Calculated properties

With HSE06 with spin–orbit coupling, we obtain for Ba2ZnBiSb in #36 an intrinsic a-axis thermopower at 900 K of -5 uV/K.
With r2SCAN with spin–orbit coupling, we obtain for Bi2Ge3Te6 in #160 (remark: The undoped crystal's own electrons and holes change the coefficient by 10 μV/K or more up to 10²⁰ per cm³ at 300 K, up to 10²⁰ at 600 K and up to 10²⁰ at 900 K, and the second set's often at heavier doping and lower temperature too. Those values, of which some even have their sign reversed, hang on the overlap, and on giving electrons and holes the same relaxation time. r2SCAN can close a real gap. HSE06 gives these bands no gap) an intrinsic Seebeck coefficient at 300 K of -9 uV/K, an intrinsic Seebeck coefficient at 600 K of -21 uV/K and an intrinsic Seebeck coefficient at 900 K of -20 uV/K.
With r2SCAN with spin–orbit coupling, we obtain for ZrCuGeAs in #129 (remark: The undoped crystal's own electrons and holes change the coefficient by 10 μV/K or more up to 10²¹ per cm³ at 300 K, up to 10²¹ at 600 K and up to 10²¹ at 900 K, and the second set's often at heavier doping and lower temperature too. Those values, of which some even have their sign reversed, hang on the overlap, and on giving electrons and holes the same relaxation time. r2SCAN can close a real gap) an intrinsic a-axis thermopower at 300 K of -9 uV/K.
Calculations on SrZnSi in #194 with r2SCAN with spin–orbit coupling (remark: The undoped crystal's own electrons and holes change the coefficient by 10 μV/K or more up to 10²⁰ per cm³ at 300 K, up to 10²⁰ at 600 K and up to 10²¹ at 900 K, and the second set's often at heavier doping and lower temperature too. Those values, of which some even have their sign reversed, hang on the overlap, and on giving electrons and holes the same relaxation time. r2SCAN can close a real gap. HSE06 gives these bands no gap) yield an intrinsic Seebeck coefficient at 300 K of -8 uV/K and an intrinsic Seebeck coefficient at 900 K of -7 uV/K.
Calculations on ZrSe2 in #186 with HSE06 with spin–orbit coupling yield an intrinsic Seebeck coefficient at 600 K of 41 uV/K and an intrinsic Seebeck coefficient at 900 K of -3 uV/K.
With HSE06 with spin–orbit coupling, we obtain for ordered GeTe0.8Se0.2 in #12 a Seebeck coefficient S of the undoped material in its most conductive direction at 900 K of 108 uV/K.
With r2SCAN with spin–orbit coupling, we obtain for La2AgCuO2S2 in P-4m2 an intrinsic Seebeck coefficient at 900 K of -568 uV/K.
With r2SCAN with spin–orbit coupling, we obtain for ordered Cd0.25Zn0.75O in #156 (remark: The undoped crystal's own electrons and holes change the coefficient by 10 μV/K or more up to 10¹⁸ per cm³ at 600 K and up to 10¹⁹ at 900 K, and the second set's often at heavier doping and lower temperature too. Those values, of which some even have their sign reversed, hang on the gap, and on giving electrons and holes the same relaxation time. r2SCAN usually makes a gap too narrow. HSE06 gives these bands a gap of 1.70 eV) an intrinsic Seebeck coefficient at 300 K of -849 uV/K.
Calculations on ordered Ge0.3125Si0.6875 in #1 with HSE06 with spin–orbit coupling yield an intrinsic Seebeck coefficient at 900 K of -29 uV/K.
With HSE06 with spin–orbit coupling, we obtain for BaAsS2 in #14 a Seebeck coefficient S of the undoped material in its most conductive direction at 900 K of -23 uV/K, an intrinsic S at T = 900 K along the principal axis with the second-largest σ of -810 uV/K and an intrinsic Seebeck coefficient along the least conductive principal axis at 900 K of -809 uV/K.
Calculations on MoTe2 in #11 with r2SCAN with spin–orbit coupling (remark: The undoped crystal's own electrons and holes change the coefficient by 10 μV/K or more up to 10²⁰ per cm³ at 300 K, up to 10²¹ at 600 K and up to 10²¹ at 900 K, and the second set's often at heavier doping and lower temperature too. Those values, of which some even have their sign reversed, hang on the overlap, and on giving electrons and holes the same relaxation time. r2SCAN can close a real gap) yield an intrinsic Seebeck coefficient at 900 K of -3 uV/K.
Calculations on BaSrMgAsP in Cmc21 with HSE06 with spin–orbit coupling yield a Seebeck tensor component S_cc at 900 K without doping of 2 uV/K.
With HSE06 with spin–orbit coupling, we obtain for SrCuScS3 in Cmcm an intrinsic Seebeck coefficient at 900 K of -186 uV/K.
Calculations on CaPtGe2 in #71 with r2SCAN with spin–orbit coupling (remark: The undoped crystal's own electrons and holes change the coefficient by 10 μV/K or more up to 10²¹ per cm³ at 300 K, up to 10²¹ at 600 K and up to 10²¹ at 900 K, and the second set's often at heavier doping and lower temperature too. Those values, of which some even have their sign reversed, hang on the overlap, and on giving electrons and holes the same relaxation time. HSE06 gives these bands no gap) yield an intrinsic a-axis thermopower at 600 K of -4 uV/K.
Calculations on SnSe2 in #166 with r2SCAN with spin–orbit coupling (remark: The undoped crystal's own electrons and holes change the coefficient by 10 μV/K or more up to 10¹⁹ per cm³ at 600 K and up to 10²⁰ at 900 K, and the second set's often at heavier doping and lower temperature too. Those values, of which some even have their sign reversed, hang on the gap, and on giving electrons and holes the same relaxation time. r2SCAN usually makes a gap too narrow. HSE06 gives these bands a gap of 0.95 eV) yield a Seebeck tensor component S_cc at 300 K without doping of 8 uV/K.
Calculations on CIPS (CuInP2S6) in Cc with r2SCAN with spin–orbit coupling yield a Seebeck coefficient S of the undoped material in its most conductive direction at 900 K of -544 uV/K, an intrinsic S at T = 900 K along the principal axis with the second-largest σ of -534 uV/K and an intrinsic Seebeck coefficient along the least conductive principal axis at 900 K of -1027 uV/K.
Calculations on β-Zr2N2S with r2SCAN with spin–orbit coupling (remark: The undoped crystal's own electrons and holes change the coefficient by 10 μV/K or more up to 10¹⁸ per cm³ at 900 K, and the second set's often at heavier doping and lower temperature too. Those values hang on the gap, and on giving electrons and holes the same relaxation time. r2SCAN usually makes a gap too narrow. HSE06 gives these bands a gap of 1.43 eV) yield a Seebeck tensor component S_cc at 900 K without doping of 226 uV/K.
With HSE06 with spin–orbit coupling, we obtain for TiS3 in #63 a Seebeck coefficient S_b of the undoped material at 600 K of -5 uV/K.
With HSE06 with spin–orbit coupling, we obtain for rhombohedral Bi2Se3 in #166 an intrinsic a-axis thermopower at 900 K of -67 uV/K, a Seebeck tensor component S_cc at 300 K without doping of 3 uV/K and a Seebeck tensor component S_cc at 600 K without doping of 78 uV/K.
With HSE06 with spin–orbit coupling, we obtain for CdAl4P4Se in R3m an intrinsic a-axis thermopower at 900 K of -618 uV/K and a Seebeck tensor component S_cc at 900 K without doping of -1173 uV/K.
Calculations on Cu2ZnGeSe2S2 in #42 with HSE06 with spin–orbit coupling yield an intrinsic a-axis thermopower at 600 K of -99 uV/K, an intrinsic a-axis thermopower at 900 K of -64 uV/K, a Seebeck coefficient S_b of the undoped material at 600 K of -932 uV/K, a Seebeck coefficient S_b of the undoped material at 900 K of -616 uV/K, a Seebeck tensor component S_cc at 600 K without doping of -604 uV/K and a Seebeck tensor component S_cc at 900 K without doping of -373 uV/K.
Calculations on Ir4Si5 in #11 with HSE06 with spin–orbit coupling yield a Seebeck coefficient S of the undoped material in its most conductive direction at 900 K of 0 uV/K.
Calculations on Ag2HgGeO4 in #42 with HSE06 with spin–orbit coupling yield an intrinsic a-axis thermopower at 600 K of -556 uV/K, an intrinsic a-axis thermopower at 900 K of -391 uV/K, a Seebeck coefficient S_b of the undoped material at 600 K of -586 uV/K, a Seebeck coefficient S_b of the undoped material at 900 K of -402 uV/K, a Seebeck tensor component S_cc at 600 K without doping of -621 uV/K and a Seebeck tensor component S_cc at 900 K without doping of -424 uV/K.
Calculations on HfTe5 in #63 with HSE06 with spin–orbit coupling yield an intrinsic Seebeck coefficient at 300 K of -88 uV/K.